amorphous SiO2 with 4.1×10¹⁴ OH/cm², reaction [CH3O3S]* + HfCp(NMe2)3 → NMe2* + [CH3O3S]Hf(C5H5)(NMe2)2 (HfCp(NMe2)3 = (cyclopentadienyl)tris(dimethylamido)hafnium) at a full inhibitor layer of methanesulfonic acid (bound by MeSO3H + OH* → CH3SO3* + H2O; 3.4 per nm²), A = 1.45 nm² per cell / r²SCAN+rVV10 (remark: not checked against measurements; an unconfirmed saddle; one patch of a glass that a learned potential made; the slab has a lower form) / transition-state energy (relative to the separated reactants) 0.50 eV / activation barrier (from the adsorbed state) 1.24 eV